First-principles data

clean Ru(10-10) surface, reaction H2 → H* + H*, 0.92 nm² cell
functional: r²SCAN+rVV10
remark: not checked against measurements; r2SCAN+rVV10's magnetism here may be an artefact
reaction energy (from the separated reactants to the adsorbed products): -1.25 eV

the reaction SiClF* → SiCl* + F* on Si/Ti-terminated C54-TiSi2(131) (axes a < b < c)
functional: r²SCAN+rVV10//rev-vdW-DF2
remark: not checked against measurements
reaction energy (each species adsorbed separately): -0.20 eV

reaction cyclo[C(CF3)CHC(CF3)OSiO]* → SiOC(CF3)(CHC(CF3)(O))* on Rh(111)
functional: rev-vdW-DF2
remark: not checked against measurements
reaction energy (each species adsorbed separately): 0.03 eV

reaction SiOC(CH3)(CHC(CH3)(O))* → acac* + Si* on Si-terminated IrSi(011) (axes b < a < c), acac: acetylacetonate
functional: optB88-vdW//rev-vdW-DF2
remark: not checked against measurements
reaction energy (each species adsorbed separately): 0.38 eV